Calculated properties

| Compound | Space group | System | Theory | Remark | Transition level above valence band (+4/+2) [eV] | Transition level below conduction band (+4/+2) [eV] |
|---|---|---|---|---|---|---|
| wurtzite gallium nitride | P6₃mc, no. 186 | As substitutional on N adjacent to a B substitutional on Ga | HSE06 | As_N–B_Ga(+4) may not be converged | 0.23 | 2.97 |